Calculated properties

Crystal & Case & Method & Remark & Result \\
\hline
bare tungsten(110) & reaction Mo(cht)(CO)3 → C10H7MoO3* + H* (by C-H scission; Mo(cht)(CO)3 = tricarbonyl(cycloheptatriene)molybdenum) at a full inhibitor layer of ethanol (bound by EtOH → C2H5O* + ½ H2; 6.7 per nm²), less one molecule per cell,, surface cell area 1.48 nm², p = 10 Pa & transition-state theory on r²SCAN+rVV10 & not checked against measurements; an unconfirmed saddle; the inhibitors move aside, over an unknown barrier; the reference layer relaxed to a lower form; with estimated vibrations & log10 of the attempt frequency for reaction from the adsorbed state in s⁻¹ at 250 °C 9.4 \\
bare ruthenium(0001) & reaction Hf(MeCp)2Me2 → C14H19Hf* + H* (by C-H scission; Hf(MeCp)2Me2 = dimethylbis(methylcyclopentadienyl)hafnium) at a full inhibitor layer of aniline (bound by aniline → C6H6N* + ½ H2; 1.9 per nm²), less one molecule per cell,, surface cell area 1.57 nm², p = 10 Pa & transition-state theory on r²SCAN+rVV10 & not checked against measurements; with estimated vibrations & log10 of the attempt frequency for reaction from the adsorbed state in s⁻¹ at 250 °C 12.6; lg(k/s⁻¹) for the reaction starting from the adsorbed state, 250 °C 8.9; decadic logarithm of the reverse reaction rate constant, k in s⁻¹, at 250 °C 11.0; log10 of the reaction probability at 250 °C 0.0 \\
amino-functionalized HfO$_{2}$(001) (monoclinic phase, μ-NH$_{2}$ coverage 3.8/nm², μ-OH coverage 3.8/nm²) & reaction O-H* + HfCl4 → O-HfCl3* + HCl at a full inhibitor layer of aniline (bound by aniline + NH2* → C6H6N* + NH3; 3.8 per nm²), surface cell area 1.06 nm², p = 10 Pa & transition-state theory on r²SCAN+rVV10 & not checked against measurements; from a constrained structure, not a true saddle; the slab has a lower form; the true top may be higher; with estimated vibrations & log10 of the attempt frequency for reaction from the adsorbed state in s⁻¹ at 250 °C 13.1; lg(k/s⁻¹) for the reaction starting from the adsorbed state, 250 °C -8.8 \\
amorphous Si$_{3}$N$_{4}$ with 4.3 NH$_{2}$ and 4.3 NH per 100 Å² of surface & reaction Ru(tmm)(CO)3 → Ru(tmm)(CO)2* + CO (Ru(tmm)(CO)3 = tricarbonyl(trimethylenemethane)ruthenium) at a full inhibitor layer of pinacolborane (bound by HBpin + H* → BC6H12O2* + H2; 1.7 per nm²), surface cell area 1.16 nm², p = 10 Pa & transition-state theory on r²SCAN+rVV10 & not checked against measurements; from a constrained structure, not a true saddle; its edge-sharing tetrahedra may be unusually reactive; one patch of a glass that a learned potential made; the constraint may raise the top; the slab has a lower form; with estimated vibrations & log10 of the attempt frequency for reaction from the adsorbed state in s⁻¹ at 250 °C 13.5; lg(k/s⁻¹) for the reaction starting from the adsorbed state, 250 °C -15.6 \\